- rhombohedral Al6C3N2 in R-3m, Co dopant on an Al site (next to 3 C), 1 in every 18 substituted: r²SCAN+rVV10 substitution energy 2.8 eV
- YAuBi2 in P4/mmm, In substituting for Bi, 1 in 16: MACE-MPA-0 (machine-learned potential) substitution energy -0.1 eV
- monoclinic NbAs2 in C2/m, vanadium dopant on a Nb site, 1 in every 16 substituted: r²SCAN+rVV10+SOC (remark: doubtful: it includes the strain energy of another functional's geometry) substitution energy 0.7 eV
- orthorhombic CuCoGaO4 in Imma, Pb dopant on a Co site, 1 in every 4 substituted: r²SCAN+rVV10 (remark: not the ground state) substitution energy 1.0 eV